Computed values

a constant relaxation time in r2SCAN with spin-orbit coupling run on RbAcO2 (space group R-3m), temperature: 300, doping: 20 finished: Seebeck coefficient at 300 K and an electron concentration of 10²⁰ cm⁻³ in the constant relaxation time approximation = -64 μV K⁻¹, Seebeck coefficient at 300 K and a hole concentration of 10²⁰ cm⁻³ in the constant relaxation time approximation = 245 μV K⁻¹
a constant relaxation time in r2SCAN with spin-orbit coupling run on SrH2 (space group P4/nmm), temperature: 300, doping: 20 finished: Seebeck coefficient at 300 K and an electron concentration of 10²⁰ cm⁻³ in the constant relaxation time approximation = -147 μV K⁻¹, Seebeck coefficient at 300 K and a hole concentration of 10²⁰ cm⁻³ in the constant relaxation time approximation = 163 μV K⁻¹
a constant relaxation time in r2SCAN with spin-orbit coupling run on TbNbRu2 (space group Fm-3m), temperature: 300, doping: 20 finished: Seebeck coefficient at 300 K and an electron concentration of 10²⁰ cm⁻³ in the constant relaxation time approximation = -8 μV K⁻¹, Seebeck coefficient at 300 K and a hole concentration of 10²⁰ cm⁻³ in the constant relaxation time approximation = -5 μV K⁻¹
a constant relaxation time in r2SCAN run on CdBaTe2 (space group I4/mcm, No. 140), temperature: 300, doping: 20 finished: Seebeck coefficient at 300 K and an electron concentration of 10²⁰ cm⁻³ in the constant relaxation time approximation = -167 μV K⁻¹, Seebeck coefficient at 300 K and a hole concentration of 10²⁰ cm⁻³ in the constant relaxation time approximation = 173 μV K⁻¹
a constant relaxation time in r2SCAN with spin-orbit coupling run on HoCuPF (space group P4/nmm), temperature: 300, doping: 20 finished: Seebeck coefficient at 300 K and an electron concentration of 10²⁰ cm⁻³ in the constant relaxation time approximation = -47 μV K⁻¹, Seebeck coefficient at 300 K and a hole concentration of 10²⁰ cm⁻³ in the constant relaxation time approximation = 115 μV K⁻¹
a constant relaxation time in r2SCAN with spin-orbit coupling run on Hg2LiKAs2 (space group P-3m1, No. 164), temperature: 300, doping: 20 finished: Seebeck coefficient at 300 K and an electron concentration of 10²⁰ cm⁻³ in the constant relaxation time approximation = -46 μV K⁻¹, Seebeck coefficient at 300 K and a hole concentration of 10²⁰ cm⁻³ in the constant relaxation time approximation = 41 μV K⁻¹
a constant relaxation time in r2SCAN run on vacancy-ordered double perovskite PdK2Br6, temperature: 300, doping: 20 finished: Seebeck coefficient at 300 K and an electron concentration of 10²⁰ cm⁻³ in the constant relaxation time approximation = -107 μV K⁻¹, Seebeck coefficient at 300 K and a hole concentration of 10²⁰ cm⁻³ in the constant relaxation time approximation = 300 μV K⁻¹
a constant relaxation time in r2SCAN run on Cu3K3P2 (space group R-3m, No. 166), temperature: 300, doping: 20 finished: Seebeck coefficient at 300 K and an electron concentration of 10²⁰ cm⁻³ in the constant relaxation time approximation = -144 μV K⁻¹, Seebeck coefficient at 300 K and a hole concentration of 10²⁰ cm⁻³ in the constant relaxation time approximation = 234 μV K⁻¹
a constant relaxation time in PBEsol with spin-orbit coupling run on GaTbLi2 (space group Fm-3m, No. 225), temperature: 300, doping: 20 finished: Seebeck coefficient at 300 K and an electron concentration of 10²⁰ cm⁻³ in the constant relaxation time approximation = -13 μV K⁻¹, Seebeck coefficient at 300 K and a hole concentration of 10²⁰ cm⁻³ in the constant relaxation time approximation = -13 μV K⁻¹